(101)-oriented alpha-cristobalite SiO2 with 4.9 Q3 Si-OH surface sites per nm², band of the bend of OH bonded to Si (mixed with the Si-O stretch of OH bonded to Si; motion of the slab's own bonds; the higher in wavenumber of 2 such; 2 modes per cell) at the reacting site after the step Y-O-H* + HfCl4 → Y-O-HfCl3* + HCl (earlier: YCp3 binds at O-H and loses Cp as CpH, then H2O replaces the grafted group's Cp with OH, releasing CpH (twice)), 1.6 nm² cell
functional: rev-vdW-DF2
remark: such values missed their lab check in r2SCAN+rVV10; one OH had gained or lost an atom beforehand, which the equation doesn't show; the product may have lower forms
ω_harm (intensity-weighted mean): 944 cm⁻¹

HfO2(-111) (monoclinic, hydroxylated, terminal OH 2.3/nm², bridging OH 2.3/nm²), band of the Zr-O stretch of O bonded to two Hf and Zr (mixed with the skeletal bend at Hf bonded to Cl and six O; one mode per cell) at the reacting site after the step O-H* + ZrCl4 → O-ZrCl3* + HCl, 1.3 nm² cell
functional: DFT (PBEsol)
remark: such values missed their lab check in r2SCAN+rVV10; the product may have lower forms
harmonic vibrational wavenumber ν̃: 642 cm⁻¹

Si(001)-2×1 without spectator adsorbates, band of the Si-Br stretch of Br bonded to Si (mixed with the motion of the slab's own bonds; one mode per cell) at the reacting site before the step Br* + H* → HBr(g) (at the two atoms of one dimer (Si-Br and Si-H)), 2.4 nm² cell
functional: rev-vdW-DF2
harmonic vibrational wavenumber ν̃: 415 cm⁻¹